Calculated properties

Q: What does TASK give for an O vacancy with 2 N in place of 2 O beside it near the interface of Al2O3 on As-terminated In0.5Ga0.5As(001) (a-Al2O3 region, 1.0 Å from interface 1 (top face of As-terminated In0.5Ga0.5As(001) facing Al2O3)) (remark: one site in one model; shallow levels aren't counted; includes a wider rearrangement of the stack; its depth differs with its charge)?
A: The defect charge q stable over the whole In0.5Ga0.5As bandgap is 0.00 e.